DFT results

| Formula | Space group | System | Functional | Remark | Substitution energy E_sub [eV] |
|---|---|---|---|---|---|
| Al₅GaN₄As₂ | P3m1 | point defect O_N (site 1 of 4), substituted fraction x = 1/16 | MACE-MPA-0 (machine-learned potential) | - | -1.27 |
| GeSi9 | I-4 | B substituting for Si (site 1 of 3), 1 in 27 | SCAN | doubtful: it includes the strain energy of another functional's geometry | 0.91 |
| Mo₂SSe₃ | P3m1 | point defect Sb_Se (site 1 of 3), substituted fraction x = 1/12 | PBE+D3(BJ) | - | 1.91 |
| cubic barium difluoride | Fm-3m | point defect Y_Ba, substituted fraction x = 1/8 | r2SCAN | - | 1.56 |